First-principles data

- MnP-type IrSi (Pnma): DFT-r2SCAN ΔE$_f$ -0.74 eV/atom; vs expt.: formation enthalpy = -128 kJ/mol (298 K)
- inverse spinel MgFe$_2$O$_4$ (Imma): RPBE ΔE$_f$ -1.58 eV/atom; vs expt.: MgFe2O4 (magnesioferrite, Fd-3m): formation enthalpy = -1440 kJ/mol (298 K)
- OsGe$_2$ (C2/m): r2SCAN+D4 ΔE$_f$ -0.08 eV/atom
- Ru$_3$Sn$_7$ (Im-3m): DFT-HSE06 ΔE$_f$ -0.27 eV/atom